orthorhombic Pt4MoTi (No. 47) by r2SCAN → formation energy -0.68 eV per atom
rhombohedral Y2Se3 (yttrium(III) selenide) (No. 148) by SevenNet-l3i5 (machine-learned potential) → lowest optical phonon frequency at Γ (imaginary shown as negative) 66.42 cm⁻¹
tetragonal PdIr4Nb5 (No. 123), +1% uniaxial strain along [001] by MACE-MPA-0 (machine-learned potential) → energy difference ΔE with respect to the unstrained lattice 1.537 meV/atom, uniaxial stress (+ tensile, − compressive) 3.009 GPa
tetragonal CuPdV2 (No. 123) by PBEsol → calculated band-gap energy 0.00 eV
PbCdF4 (C2/m), on the lattice of PbCuF4 by PBEsol → calculated band-gap energy 2.69 eV
Rb2LaYO4 (P2/m) by SevenNet-0+D3(BJ) (machine-learned potential) → formation energy -2.78 eV per atom
tetragonal LaCrO4 (lanthanum chromate(V)) (No. 88), spins ferromagnetic by r2SCAN → average volume per atom 13.4 Å³/atom
hexagonal Mo2Ta (No. 194) by r2SCAN → calculated band-gap energy 0.00 eV
monoclinic SnCdCu2STe3 (No. 8) by MACE-MPA-0 (machine-learned potential) → lowest optical phonon frequency at Γ (imaginary shown as negative) 45.60 cm⁻¹
Hf3Ta3In2 (I4mm) by MACE-MPA-0 (machine-learned potential) → Hill shear modulus 43.10 GPa, Young's modulus (Voigt–Reuss–Hill average) 115.3 GPa, C11 190.8 GPa, C12 59.56 GPa, C13 98.97 GPa, C33 166.2 GPa
orthorhombic Al6RuCo5 (No. 65), on the lattice of Rh5RuAl6 by r2SCAN → mean nearest-neighbour (NN) spacing 2.552 Å, average Co-site bond length (8 nearest neighbors) 2.575 Å
orthorhombic Sn2CuBa (No. 63) by vdW-DF-cx → average volume per atom 27.0 Å³/atom
orthorhombic GaAuSe2 (No. 72) by PET-OMat-S+D3(BJ) (machine-learned potential) → formation energy -0.20 eV per atom
cubic Cu3Mo (No. 225), on the lattice of TiCu3 by r2SCAN → mean nearest-neighbour (NN) spacing 2.542 Å, average Mo-site bond length (8 nearest neighbors) 2.542 Å
orthorhombic Al2Cu4NiTi (No. 47), -2% biaxial strain in the (010) plane by HSE06 → near-Fermi-level density of states (DOS, window half-width ≈ 0.2 eV) 0.407 states/eV per atom
orthorhombic PtLa4O8 (No. 65), at 3 GPa by HSE06 → longest O bond length in the first coordination shell 2.187 Å, volume strain εV -2.256 %
rhombohedral HgK2Rb3Sb2 (No. 166) by LDA (remark: doubtful: it includes the strain energy of another functional's geometry) → formation energy -0.42 eV per atom
Ba2AuO2Br (R-3m) by SevenNet-0 (machine-learned potential) → average volume per atom 28.2 Å³/atom
trigonal Ti2Co3Si (No. 164) by LDA (remark: doubtful) → average volume per atom 11.5 Å³/atom
tetragonal AlCd3Pt4 (No. 139), on the lattice of Pt4Zn3Al by SevenNet-0 (machine-learned potential) → incompressibility 277 GPa
cubic AgBC4N4 (silver tetracyanoborate) (No. 215), +0.8% biaxial strain in the (001) plane by LDA → energy difference ΔE with respect to the unstrained lattice 0.047 meV/atom, average in-plane stress (tensile positive) 0.058 GPa
Pb3Mg3SSe5 (P3m1) by PET-OMat-S (machine-learned potential) → lowest optical phonon frequency at Γ (imaginary shown as negative) 30.18 cm⁻¹
tetragonal CoV (No. 129) by LDA+SOC → magnetization M 0.36 Bohr magnetons per atom
rhombohedral In3Ga4N7 (No. 160) by PET-OMAD-S (machine-learned potential) → average volume per atom 13.1 Å³/atom
tetragonal USb2 (uranium diantimonide) (No. 129), +0.5% uniaxial strain along [110] by PBEsol → mean transverse strain ε_trans -0.096 %
trigonal PbZn2S3 (No. 164) by RPA@r2SCAN → formation energy -0.72 eV per atom
rhombohedral ZrLa2CaO6 (No. 148) by vdW-DF-cx → formation energy -3.68 eV per atom
Ba2FeTaO6 (P4/mmm), -1.6% biaxial strain in the (001) plane by PBEsol+DMFT (remark: not the ground state) → largest paramagnetic-state d-shell local moment at long times 4.620 μB, maximum equal-time d-shell moment 4.659 μB
2H-BaNiO3 (P63/mmc), +2% biaxial strain in the (0001) plane by r2SCAN (remark: doubtful) → directionally averaged hole effective mass (harmonic mean) 2.359 m0
monoclinic Ga2AlCu3Te6 (No. 8), Cm order with 33% unlike pairs by HSE06 → calculated band-gap energy 0.00 eV
orthorhombic Ga2CoTa (No. 63) by LDA → calculated band-gap energy 0.00 eV
tetragonal BaLaO2Br (No. 107), on the lattice of LaPbO2Br by RS-DDH → calculated Eg (direct) 5.485 eV